First-principles data

With r²SCAN, we obtain for the point defect Cu_Fe (14-fold site) in V-Fe-Al compound VFe4Al3 (P4/mmm, No. 123) (1 out of 16) (remark: doubtful) a mean density of states in a window of roughly ±0.4 eV centred on EF of 0.601 states/eV per atom, a spin polarization near the Fermi level of -39.07 %, a total spin magnetic moment of the cell of 6.4 μB and a maximum site-projected spin moment of 1.991 μB.

Calculations on a neutral Y vacancy in Y2Sn3Sb (I41/amd) (24-atom cell) with PBEsol yield a mean density of states in a window of roughly ±0.4 eV centred on EF of 0.480 states/eV per atom.

Calculations on the point defect Cu_Fe (next to 4 Fe and 8 Pt) in Fe-Co-Pt-Ni compound Fe6CoPt2Ni (P4mm, No. 99) (16.7% Cu doping) with OFR2 yield a mean density of states in a window of roughly ±0.4 eV centred on EF of 0.718 states/eV per atom, a spin polarization near the Fermi level of -35.45 %, a total spin magnetic moment of the cell of 16.54 μB and a maximum site-projected spin moment of 2.955 μB.

Calculations on the point defect V_Al⁰ in Rh-Zn-Al compound Rh3Zn2Al (Cmmm, No. 65) (periodic cell with 36 atoms) with PBEsol yield a mean density of states in a window of roughly ±0.4 eV centred on EF of 0.655 states/eV per atom.

Calculations on Zr3Ti2O5 (C2/m) with optB86b-vdW (remark: doubtful: the average over energy may be far from the value at the Fermi level itself, and can even change the other way) yield a mean density of states in a window of roughly ±0.4 eV centred on EF of 0.451 states/eV per atom.

With HSE12s, we obtain for the point defect Si_Mn (next to 6 Al and 6 Mn) in γ2-Mn5Al8 (R3m, No. 160) (1 out of 10) a mean density of states in a window of roughly ±0.4 eV centred on EF of 0.394 states/eV per atom, a spin polarization near the Fermi level of -19.23 %, a total spin magnetic moment of the cell of 35.4 μB and a maximum site-projected spin moment of 4.326 μB.

With HSE12s, we obtain for the point defect Al_Si (next to 2 Hf, 2 Mo and 2 Pt) in HfMoPt4Si6 (hafnium molybdenum platinum silicide) (Pm, No. 6) (1 out of 12) a mean density of states in a window of roughly ±0.4 eV centred on EF of 0.245 states/eV per atom.

With HSE06, we obtain for a neutral In vacancy in Pt5InGe (P4/mmm) (28-atom cell) a mean density of states in a window of roughly ±0.4 eV centred on EF of 0.473 states/eV per atom.

With r²SCAN+rVV10, we obtain for HfNi4Si2 (hafnium nickel silicide) (P42/mnm, No. 136) a mean density of states in a window of roughly ±0.4 eV centred on EF of 0.717 states/eV per atom.

Calculations on the point defect Cr_Ni⁰ in Cr2NiB2 (chromium nickel boride) (P4/mbm, No. 127) (periodic cell with 40 atoms) with LDA yield a mean density of states in a window of roughly ±0.4 eV centred on EF of 0.739 states/eV per atom.

With PBEsol, we obtain for a neutral P interstitial in La3PSe2 (C2/m) (36-atom cell) a mean density of states in a window of roughly ±0.4 eV centred on EF of 0.441 states/eV per atom.

Calculations on the point defect V_Y⁰ in YCoSi (yttrium cobalt silicide) (P4/nmm, No. 129) (periodic cell with 24 atoms) with LDA yield a mean density of states in a window of roughly ±0.4 eV centred on EF of 0.792 states/eV per atom.

With HSE06, we obtain for the point defect V_Sb⁰ in SrScSb (strontium scandium antimonide) (I4/mmm, No. 139) (periodic cell with 30 atoms) a mean density of states in a window of roughly ±0.4 eV centred on EF of 0.856 states/eV per atom.

Calculations on the point defect Vac_Nb⁰ in VNbCSn (P-6m2, No. 187) (periodic cell with 32 atoms) with rev-vdW-DF2 yield a mean density of states in a window of roughly ±0.4 eV centred on EF of 0.688 states/eV per atom.

Calculations on Sb substituting for Ti in corundum-type Ti2O3 (R-3c) (1 in 16) with r²SCAN yield a mean density of states in a window of roughly ±0.4 eV centred on EF of 0.472 states/eV per atom.

Calculations on a freestanding sheet of TaW2SnS8 (tantalum tungsten tin sulfide) with HSE06 yield a mean density of states in a window of roughly ±0.4 eV centred on EF of 0.217 states/eV per atom.

Calculations on the point defect Pb_Co in full-Heusler Co2FeAl (1 out of 16) with rev-vdW-DF2 yield a mean density of states in a window of roughly ±0.4 eV centred on EF of 0.698 states/eV per atom, a spin polarization near the Fermi level of -42.65 % and a maximum site-projected spin moment of 2.712 μB.

Calculations on the point defect Ni_Fe in Fe2AlB2 (iron aluminum boride) (Cmmm, No. 65) (1 out of 10) with PBEsol+SOC yield a mean density of states in a window of roughly ±0.4 eV centred on EF of 0.483 states/eV per atom, a total spin magnetic moment of the cell of 9.793 μB, a maximum site-projected spin moment of 1.255 μB and a max. abs. orbital moment on a single atom of 0.007 μB.

Calculations on the point defect I_Se in MgCu2SnSe4 (magnesium copper tin selenide) (P-42m, No. 111) (6.25% I doping) with r²SCAN yield a mean density of states in a window of roughly ±0.4 eV centred on EF of 0.117 states/eV per atom.

With PBEsol, we obtain for the point defect Pb_Sb in Zr5TaSb2 (zirconium tantalum antimonide) (C2/c, No. 15) (1 out of 8) a mean density of states in a window of roughly ±0.4 eV centred on EF of 0.839 states/eV per atom.

Calculations on Ba substituting for La in SrLaAuIn (F-43m) (1 in 8) with HSE12s yield a mean density of states in a window of roughly ±0.4 eV centred on EF of 0.596 states/eV per atom.

Calculations on the point defect Sb_Se (site 5 of 7) in TiPt4S3Se7 (Cm, No. 8) (14.3% Sb doping) with MS-B86bl yield a mean density of states in a window of roughly ±0.4 eV centred on EF of 0.217 states/eV per atom.

Calculations on the point defect Cu_Mg⁰ (next to 1 Cu, 12 Mg and 1 Y) in Mg-Y-Cu compound Mg11YCu (C2/m, No. 12) (periodic cell with 52 atoms) with r²SCAN+SOC yield a mean density of states in a window of roughly ±0.4 eV centred on EF of 0.466 states/eV per atom.

Calculations on Ti3NbN4 (titanium niobium nitride) (Pm-3m, No. 221) with r²SCAN-L yield a mean density of states in a window of roughly ±0.4 eV centred on EF of 0.463 states/eV per atom.